Simulation summary

compound	space group	system	theory	close anti-site pair energy [eV]
B3Ba3InO9	R-3, no. 148	Ba_In + In_Ba antisite pair, charge: 0	r2SCAN	1.77